DFT results

Formula; Symmetry; System; Method; Distance from the Ti atom to its nearest neighbour, P (charge +3) [Å]; Distance from the Ti atom to its nearest neighbour, Ga (charge +2) [Å]; Distance from the Ti atom to its nearest neighbour, Ga (charge +1) [Å]; Distance from the Ti atom to its nearest neighbour, Ga (charge 0) [Å]
cubic AlGa3P4; P-43m; Ti_i defect, alloy with an ordered atomic arrangement; HSE06 hybrid DFT; 2.39; 2.60; 2.57; 2.54